Ag6GaGe (P-6m2) by r2SCAN → D_calc 9.54 g/cm³, ΔE vs. competing phases 86 meV per atom, cohesive energy E_c 2.91 eV/atom, total DOS at the Fermi energy 0.29 per eV per atom
Sm2HfN3 (Fddd), (010) surface by r2SCAN (remark: on (010), N next to Sm, H to N and Sm) → kinetic barrier to dissociation of surface-bound NH3 with the r2SCAN meta-GGA 0.35 eV, transition-state energy E_TS for dissociative adsorption of NH3 (r²SCAN) -0.32 eV
TaTi3N4 (R-3m) by r2SCAN → theoretical band gap E_g 0.00 eV
ReRbO3 (Cmmm) by r²SCANh → theoretical band gap E_g 0.00 eV
HfSe (P-6m2), (0001) face by r2SCAN → work function 4.89 eV
Hg6Zr13N8 (P-3m1), (0001) face by RPBE (remark: on (0001), nearest to Hg) → activation barrier E_a for dissociating gaseous H2O on the surface, calculated with the RPBE functional 1.55 eV, RPBE transition-state energy for H2O dissociation 1.55 eV
Al14Th6Y2KTe2 (P-6m2) by r2SCAN → shear modulus G 44 GPa, elastic modulus 109 GPa
TiHgGa2 (P4/mmm), (111) surface by r2SCAN → work function 4.45 eV
Ga2Co3Mn3 (Pmmm) by r2SCAN → minimum site-exchange energy of two unlike atoms -0.02 eV
KVO3·H2O (P212121) by HSE06 → theoretical band gap E_g 4.72 eV
Ga4MoTi3 (I4/mmm) by PBEsol → atomic volume 14.9 Å^3/atom
Zn3BaSe4 (P3121) by r²SCAN+rVV10 → bulk modulus K 50 GPa
Mg8Nb7O27SN (Pm) by r²SCANh → theoretical band gap E_g 3.98 eV
Lu15In4HfN20 (R3m), compare: mixture by LDA → LDA equilibrium volume 12.46 Å^3/atom, LDA-calculated formation enthalpy ΔH_f at 0 K -1.726 eV/atom
Ni5Pr (P6/mmm) by r2SCAN → shear modulus G 68 GPa, elastic modulus 177 GPa
BiMgRb (P4/nmm) by r2SCAN → D_calc 4.90 g/cm³, ΔE vs. competing phases -142 meV per atom, cohesive energy E_c 2.20 eV/atom
Sc2Ba3Te2O12 (Pn-3m), ion: Cu, by: interstitial, directions: 1 by a search for hops corrected in HSE06 (with a learned potential, which alone relaxed some or all structures) → copper interstitial migration energy along the most favorable pathway (HSE06) 3.94 eV
KTl3In4Te8 (P422) by r²SCAN+rVV10 → shear modulus G 16 GPa, elastic modulus 39 GPa
CaMgMo6S8 (P1) by HSE06 → theoretical band gap E_g 1.84 eV
AgMoO6As (Pna21) by r²SCAN+rVV10 → ΔH_f -1.50 eV/atom
Ba4SbTe2Br (I4/mmm) by HSE06 → theoretical band gap E_g 1.15 eV
CoWB (Pnma) by r²SCAN+rVV10 → D_calc 14.00 g/cm³, ΔE vs. competing phases -20 meV per atom, cohesive energy E_c 6.95 eV/atom, total DOS at the Fermi energy 0.20 per eV per atom; vs lab value: density = 13.69 g/cm³
Ru2Ge3 (P-4c2) by the study of doping limits (r²SCAN, against HSE06's band edges) → n-type doping limit below the CBM 0.22 eV, lowest Fermi level attainable by p-type doping, referenced to the VBM -0.39 eV
Sn11HfCa18O42 (P1) by HSE06 → theoretical band gap E_g 4.59 eV
Re3InN6 (P6322) by r2SCAN → theoretical band gap E_g 0.66 eV
Cr4LiN5 (R-3m) by r2SCAN → shear modulus G 121 GPa, elastic modulus 302 GPa
VTaAl2N4 (Pmmn), (111) face by r2SCAN → surface formation energy 2.58 J/m2
ScInHfO5 (Pnma) by HSE06 → theoretical band gap E_g 4.01 eV
NbSe3 (P21/m) by r²SCAN+rVV10 → D_calc 6.30 g/cm³, ΔE vs. competing phases -23 meV per atom, cohesive energy E_c 4.52 eV/atom, total DOS at the Fermi energy 0.17 per eV per atom; vs lab value: NbSe3 (monoclinic, Pm): density = 6.406 g/cm³
LiPt3AlSi5 (Imm2) by r2SCAN → atomic volume 15.0 Å^3/atom
CrSe2 (C2/m) by r2SCAN (remark: the magnetic order is undecided) → magnetic moment per atom 0.00 Bohr magnetons per atom
IrFeTa2GeSb (Pmn21), (101) face, spin polarisation off by r²SCAN+rVV10 (remark: may be polar) → surface formation energy 2.41 J/m2